First-principles data

## gas-phase dissociative electron attachment e⁻ + AlCl2(hfac) → AlCl(hfac) + Cl⁻, hfac: hexafluoroacetylacetonato
ωB97M-V//ωB97X-D3(BJ) results
remark: not checked against measurements
thermochemical threshold at 0 K: 0.92 eV

## gas-phase dissociative electron attachment e⁻ + Ta(NtBu)F3 → TaF3⁻ + NtBu
B2GP-PLYP-D3(BJ)//ωB97X-D3(BJ) results
remark: not checked against measurements
thermochemical threshold at 0 K: 5.42 eV

## dissociative attachment process e + TiOF → F⁻ + TiO in the gas phase
B2GP-PLYP-D3(BJ)//ωB97X-D3(BJ) results
remark: not checked against measurements
thermochemical threshold at 0 K: 2.44 eV

## dissociative attachment process e + MoF4Cl → Cl⁻ + MoF4 in the gas phase
B2GP-PLYP-D3(BJ)//ωB97X-D3(BJ) results
remark: not checked against measurements
thermochemical threshold at 0 K: -0.83 eV

## gas-phase ion-pair formation e⁻ + YCl2(OEt) → YCl(OEt)⁺ + Cl⁻ + e⁻
ωB97M-V//ωB97X-D3(BJ) results
remark: not checked against measurements
thermochemical threshold at 0 K: 7.66 eV

## dissociative attachment process e + GeHI → H⁻ + GeI in the gas phase
r²SCAN-D4//ωB97X-D3(BJ) results
remark: not checked against measurements
thermochemical threshold at 0 K: 1.99 eV

## the gas-phase dissociative ionization e⁻ + C2F5COF → CF2CF2CFO⁺ (rearranged) + F + 2 e⁻, parent molecule: pentafluoropropionyl fluoride
ωB97M-V//ωB97X-D3(BJ) results
thermochemical threshold at 0 K: 14.06 eV

## gas-phase dissociative electron attachment e⁻ + MoMeCl2 → MoCl2 + CH3⁻
CCSD(T)//ωB97X-D3(BJ) results
remark: not checked against measurements
thermochemical threshold at 0 K: 2.40 eV

## dissociative attachment process e + PbF2 → F⁻ + PbF in the gas phase
r²SCAN-D4//ωB97X-D3(BJ) results
remark: not checked against measurements
thermochemical threshold at 0 K: 1.20 eV

## the gas-phase dissociative ionization e⁻ + Me-amd → CH3NCNCH3 + CH3⁺ + 2 e⁻, parent molecule: the neutral radical of the N,N'-dimethylacetamidinato ligand
PBE0-D3(BJ)//ωB97X-D3(BJ) results
remark: not checked against measurements
thermochemical threshold at 0 K: 11.20 eV

## gas-phase ion-pair formation e⁻ + Si(nBu)F2 → SiF2⁻ + nBu⁺ (rearranged) + e⁻
B2GP-PLYP-D3(BJ)//ωB97X-D3(BJ) results
remark: not checked against measurements
thermochemical threshold at 0 K: 8.44 eV

## gas-phase reaction of a free electron with CF3CF=CHF to produce the negative ion CF3CFCH⁻ and one F atom, parent molecule: (Z)-1,2,3,3,3-pentafluoropropene
B2GP-PLYP-D3(BJ)//ωB97X-D3(BJ) results
remark: not checked against measurements
thermochemical threshold at 0 K: 2.92 eV

## the gas-phase dissociative ionization e⁻ + HSCH2CH2SH → HSCH2CH2S + H⁺ + 2 e⁻, parent molecule: 1,2-ethanedithiol
r²SCAN-D4//ωB97X-D3(BJ) results
remark: not checked against measurements
thermochemical threshold at 0 K: 17.17 eV

## gas-phase dissociative electron attachment e⁻ + Si(O)MeF → SiMeF + O⁻
r²SCAN-D4//ωB97X-D3(BJ) results
remark: not checked against measurements
thermochemical threshold at 0 K: 4.90 eV

## process e⁻ + Bi(SiH3)3 → Bi(SiH3)2 + SiH3⁻ (dissociative attachment, gas phase)
B2GP-PLYP-D3(BJ)//ωB97X-D3(BJ) results
remark: not checked against measurements
thermochemical threshold at 0 K: 1.07 eV

## the gas-phase dissociative ionization e⁻ + TiF4(AsH3) → TiF3(AsH3) + F⁺ + 2 e⁻
ωB97M-V//ωB97X-D3(BJ) results
remark: not checked against measurements
thermochemical threshold at 0 K: 22.82 eV

## gas-phase dissociative ionization e⁻ + GaMe2(NCO) → GaMe(NCO)⁺ + CH3 + 2 e⁻
CCSD(T)//ωB97X-D3(BJ) results
remark: not checked against measurements
thermochemical threshold at 0 K: 10.22 eV

## gas-phase dissociative electron attachment e⁻ + HfMeF → HfMe⁻ + F
CCSD(T)//ωB97X-D3(BJ) results
remark: not checked against measurements; the spin-orbit correction may lower a closed shell slightly too much
thermochemical threshold at 0 K: 6.79 eV

## gas-phase dissociative ionization e⁻ + B(tBu)Cl2 → BCl2⁺ + tBu + 2 e⁻
r²SCAN-D4//ωB97X-D3(BJ) results
remark: not checked against measurements
thermochemical threshold at 0 K: 11.14 eV

## the gas-phase dissociative ionization e⁻ + NsBu2 → CH3CH2CH(CH3)NC(CH3)CH2CH3 + H⁺ + 2 e⁻, parent molecule: di-sec-butylaminyl radical
PBE0-D3(BJ)//ωB97X-D3(BJ) results
remark: not checked against measurements
thermochemical threshold at 0 K: 14.91 eV

## electron-attachment-induced fragmentation of gaseous Ag(PF3) into PF3⁻ and a neutral silver atom
r²SCAN-D4//ωB97X-D3(BJ) results
remark: not checked against measurements
thermochemical threshold at 0 K: 0.42 eV

## electron-impact ion-pair formation from gas-phase Sn(O2CH) giving Sn⁺ + O2CH⁻
r²SCAN-D4//ωB97X-D3(BJ) results
remark: not checked against measurements
thermochemical threshold at 0 K: 7.99 eV

## gas-phase dissociative electron attachment e⁻ + InMe2(OAc) → InMe2⁻ + OAc
ωB97M-V//ωB97X-D3(BJ) results
remark: not checked against measurements
thermochemical threshold at 0 K: 3.43 eV

## the gas-phase dissociative ionization e⁻ + Zr(iPr)(OMe)3 → Zr(OMe)3⁺ + iPr + 2 e⁻
r²SCAN-D4//ωB97X-D3(BJ) results
remark: not checked against measurements
thermochemical threshold at 0 K: 8.27 eV